Calculated properties

Crystal & Symmetry & Method & Result \\
\hline
FeSO$_3$ & R-3, #148 & r²SCAN+U & V$_{zz}$(Fe) 17.9 ×10²¹ V/m²; asymmetry parameter η of the Fe EFG tensor 0.20; V$_{zz}$(S) -21.9 ×10²¹ V/m²; asymmetry parameter η of the S EFG tensor 0.04; absolute value of the nuclear quadrupole coupling constant of sulfur 36.7 MHz; highest nuclear quadrupole resonance frequency of sulfur 18.3 MHz \\
Sc$_5$ZrZn$_6$ & Cmmm, #65 & DFT-r2SCAN & logarithmic volume derivative of the magnetic moment 1.00; bulk modulus −V(∂P/∂V) 86.2 GPa \\
Mo$_3$MnB$_4$ & Pmm2, #25 & DFT-r2SCAN & V$_{zz}$(Mn) -1.43 ×10²¹ V/m²; asymmetry parameter η of the Mn EFG tensor 0.16; absolute value of the nuclear quadrupole coupling constant of manganese 11.4 MHz; highest nuclear quadrupole resonance frequency of manganese 3.41 MHz \\
Zr$_2$MoAl & P4/mmm, #123 & DFT-r2SCAN & Drude plasma frequency 4.12 eV; root mean square (RMS) electron velocity on the Fermi surface 4.69 ×10⁵ m/s; ρλ 14.2 ×10⁻¹⁶ Ω m²; ω$_p$,min 3.17 eV; maximum plasma energy ħω_p 4.52 eV; resistivity–mean free path product along the best axis 11.8 ×10⁻¹⁶ Ω m² \\